PET-OMat-S (machine-learned potential) run on HfZr₂TiSi₄ in Pm, +3% (001) biaxial strain finished: mean atomic volume = 17.6 Å³ per atom
PBEsol run on HfTi₃N₄ in Cmmm finished: average DOS within approximately ±0.2 eV of the Fermi level = 0.405 states/eV per atom